{"formula": "pristine (0001) facet of α-phase Al2O3", "case": "N atom (in C8H24N4Ta; bonded to 2 C and Ta; one of 2 alike) of reacted Ta(NMe2)5 (split into C8H24N4Ta (on Al and O) and C2H6N (on Al)), adsorbate coverage of 0.73 per nm²", "xc": "r2SCAN ΔSCF on r2SCAN+rVV10 geometries", "remark": "not checked against measurements; other products may be lower", "core-level N 1s binding-energy shift (relative to N bonded to 2 C and Ta in gaseous Ta(NMe2)5, the mean over its unlike such atoms) [eV]": 0.99, "initial-state part of the N 1s shift (relative to N bonded to 2 C and Ta in gaseous Ta(NMe2)5, the mean over its unlike such atoms) [eV]": 1.87, "final-state (screening) part of the N 1s shift (relative to N bonded to 2 C and Ta in gaseous Ta(NMe2)5, the mean over its unlike such atoms) [eV]": -0.88}
{"formula": "Ti-Al compound TiAl3", "sg": "#139", "case": "Pt diffusion by exchange with a vacancy, substitutional on the Al site, paired with V_Al", "xc": "DFT-r2SCAN", "Bader charge of Pt (in the lowest state) [e]": -3.29, "magnetic moment of Pt (in the lowest state) [μB]": 0.02, "relaxation volume (in the lowest state) [Å³]": -3.9, "shortest Pt-Al distance (in the lowest state) [Å]": 2.63, "shortest Pt-Ti distance (in the lowest state) [Å]": 2.78}
{"formula": "AlN(10-10) with NH2 on every surface Al and H on every surface N, one per atom", "case": "reaction N-AlEt2* + N2H4 → N-AlEt(NHNH2)* + C2H6 (co-reactant's ligand exchange; following N-H* + AlEt3 → N-AlEt2* + C2H6; the grafted Al is bonded to one N and one NH2 of the surface), 0.93 nm² supercell", "xc": "r2SCAN+rVV10", "remark": "not checked against measurements", "adsorption energy before reaction (negative if bound) [eV]": -0.54, "reaction energy (from the separated reactants to the separated products) [eV]": -0.98, "reaction energy (from the separated reactants to the separated products, at the best site found) [eV]": -1.30, "reaction energy (from the separated reactants to the adsorbed products, before desorption) [eV]": -1.16, "desorption energy of the gaseous product [eV]": 0.18}
{"formula": "amorphous InGaZnO4 quenched at 3 K/ps", "case": "O atom (bonded to 2 In, 1 Ga and 1 Zn at 1.85 to 2.19 Å), melt-quench model no. 4, without defects", "xc": "r2SCAN with semicore states", "remark": "such values missed their lab check; a learned potential made the glass; the sign means little, as η is near 1", "quadrupole coupling C_Q of ¹⁷O [MHz]": -2.51}